According to HSE06 (partly with r2SCAN force constants) + Boltzmann transport (3- and 4-phonon and isotope scattering), monoclinic hafnia (P21/c) (300 K, relaxation-time approximation) (remark: the host's anharmonic force constants fit less well than usual) has a phonon mean free path (below which 10% of the heat is carried) of 3.1 nm, a phonon mean free path (below which 50% of the heat is carried) of 40 nm and a phonon mean free path (below which 90% of the heat is carried) of 400 nm.
According to r2SCAN+rVV10, a free-standing (101)-oriented anatase TiO2 film (I41/amd, 4 cation layers thick) (2×1 cell, with 2 HCl taken up on each face per 39 Å² cell) (remark: not checked against measurements; sensitive to the arrangement of H; the k-mesh can miss a band edge) has an electron affinity (from the bulk band edge, mean of both faces) of 5.91 eV.
At the transition-state theory on ωB97M-V//PBE0-D3(BJ) level, the gas-phase reaction P(OEt)3 → P(OH)(OEt)2 + C2H4 (remark: not checked against measurements) shows a log10 of the high-pressure rate constant in s⁻¹ (200 °C) of -14.5, a log10 of the high-pressure rate constant in s⁻¹ (300 °C) of -9.6 and a log10 of the high-pressure rate constant in s⁻¹ (400 °C) of -6.1.
At the scalar-relativistic Hartree-Fock level, an isolated neutral Mn–Sb atom pair (lowest electronic state found, relative to the separate atoms) (remark: not checked against measurements) shows an interaction energy (0.7 Å apart) of 635.9 eV, an interaction energy (0.8 Å apart) of 397.8 eV, an interaction energy (0.9 Å apart) of 260.5 eV, an interaction energy (1 Å apart) of 174.0 eV, an interaction energy (1.1 Å apart) of 117.1 eV and an interaction energy (1.2 Å apart) of 78.25 eV.